Task: estimate the OFR2 result for rhombohedral Ir2 Ru1 Y4 (R-3m, rhombohedral) (remark: doubtful: it includes the strain energy of another functional's geometry).
Answer: formation energy per atom -0.66 eV per atom

Task: estimate the r2SCAN+D3(BJ)-ATM result for a (110) slab of tetragonal ordered RhIn0.2Al0.8 (P4/mmm, tetragonal) (8.4 Å film).
Answer: density of electronic states g(E) within roughly 0.2 eV on either side of the Fermi level 0.412 states/eV per atom

Task: estimate the DFT-PBEsol result for trigonal Au1 Ca6 Ga12 Mg6 Pd11 (P31m, trigonal).
Answer: density of electronic states g(E) within roughly 0.4 eV on either side of the Fermi level 0.412 states/eV per atom

Task: estimate the TM result for a (010)-oriented film of C2 La2 O1 (about 9 Å thick (on the ordered crystal's own axes)).
Answer: calculated Eg 0.00 eV

Task: estimate the DFT (r2SCAN) result for selenium at the chlorine position in cubic Ac1 Cl1 S1 (F-43m, cubic) (1 in 16).
Answer: unit-cell edge length a 7.071 Å, mean dopant-site bond length (CN = 4) 3.073 Å and change in average atomic volume 0.475 %

Task: estimate the GFN1-xTB (tight binding) result for B substituting for Ge (site 4 of 5) in SnGe9 (Cm) (1 in 27).
Answer: density of electronic states g(E) within roughly 0.4 eV on either side of the Fermi level 0.163 states/eV per atom

Task: estimate the DFT-PBEsol result for monoclinic ordered InP0.6Sb0.4 (C2, monoclinic) (remark: without LO-TO splitting).
Answer: ω_max(Γ) 317 cm⁻¹

Task: estimate the SOGGA result for lapieite (CuNiSbS3).
Answer: calculated smallest direct gap 0.393 eV

Task: estimate the DFT-PBEsol result for a (110) slab of tetragonal Mo1 Rh1 (P4/mmm, tetragonal) (11.5 Å film).
Answer: work function φ 4.58 eV

Task: estimate the DFT (r2SCAN) result for indium at the iron position (next to 4 Fe and 4 Ge) in D03 Fe3Ge (4.17% In).
Answer: density of electronic states g(E) within roughly 0.4 eV on either side of the Fermi level 0.608 states/eV per atom, spin polarization near EF -37.32 %, net spin magnetic moment per cell 52.85 μB and largest atomic spin magnetic moment 2.706 μB

Q: What does r2SCAN+D3(BJ) give for orthorhombic ordered Cd0.25Hg0.75S0.5Te0.5 (Amm2, orthorhombic) (remark: doubtful: it includes the strain energy of another functional's geometry)?
A: The formation energy per atom is -0.28 eV per atom.

Task: estimate the DFT (r2SCAN) result for a (010) slab of orthorhombic Cd1 Sb1 Tl1 (Pnma, orthorhombic) (7.4 Å film).
Answer: calculated smallest direct gap 0.704 eV

Task: estimate the MACE-MPA-0 (machine-learned potential) result for tetragonal Ir3 Ni1 (I4/mmm, tetragonal).
Answer: volume per atom 13.7 Å³/atom

Task: estimate the hybrid DFT (HSE06) result for titanium at the zirconium position in tetragonal Hf1 N4 Nb1 Zr2 (P4/mmm, tetragonal) (1 in 8).
Answer: substitution energy 0.24 eV

Q: What does DFT (LDA) give for Cd substituting for Al (next to 6 Al, 4 Pt and 4 Rh) in RhPtNiAl3 (P4mm) (1 in 12)?
A: The density of electronic states g(E) within roughly 0.4 eV on either side of the Fermi level is 0.378 states/eV per atom.

Task: estimate the hybrid DFT (HSE06) result for a (0001) slab of hexagonal Al3 Rh1 (P63/mmc, hexagonal) (15.5 Å film).
Answer: calculated Eg 0.00 eV

Task: estimate the DFT-PBEsol result for cadmium at the aluminum position (next to 11 Mo and 1 Nb) in orthorhombic Al4 Mo11 Nb1 (Amm2, orthorhombic) (1 in 8).
Answer: substitution energy 2.21 eV

Q: What does SG4 give for L10 VRh?
A: The density of electronic states g(E) within roughly 0.4 eV on either side of the Fermi level is 1.088 states/eV per atom.

Q: What does PET-OMat-S+D3(BJ) (machine-learned potential) give for monoclinic ordered In0.4Ga0.6P0.4Sb0.6 (Cm, monoclinic)?
A: The VRH shear modulus G is 28.55 GPa, the VRH-averaged elastic modulus E is 72.92 GPa, the νH is 0.277, the Vickers hardness predicted by an empirical model is 4.311 GPa, the polycrystalline longitudinal sound velocity is 4.182 km s⁻¹ and the transverse sound velocity vt of the polycrystalline aggregate is 2.322 km s⁻¹.

Task: estimate the PBE0 result for the neutral fluorine vacancy (next to 1 Al) in Na2MgAlF7 weberite (44-atom cell).
Answer: calculated largest gap near EF 6.458 eV, calculated ε(lowest unoccupied) − ε(highest occupied) 2.317 eV, net spin magnetic moment per cell 1 μB and largest atomic spin magnetic moment 0.096 μB

Q: What does MACE-MPA-0 (machine-learned potential) give for orthorhombic Ac1 Br2 I1 (Cmcm, orthorhombic)?
A: The VRH shear modulus G is 11.62 GPa, the VRH-averaged elastic modulus E is 29.21 GPa, the νH is 0.256, the polycrystalline longitudinal sound velocity is 2.427 km s⁻¹, the transverse sound velocity vt of the polycrystalline aggregate is 1.390 km s⁻¹ and the ΘD (elastic) is 139.9 K.

Q: What does DFT (r2SCAN) give for Hf substituting for La in LaTaO4 (Cmc21) (1 in 4)?
A: The substitution energy is 1.83 eV.

Q: What does HSEsol give for a (010) slab of monoclinic Ag1 Hg2 In1 S4 (Cm, monoclinic) (4.1 Å film)?
A: The calculated smallest direct gap is 2.851 eV.

Task: estimate the DFT-PBEsol result for Cu4AlInS6 (Cm).
Answer: volume per atom 18.5 Å³/atom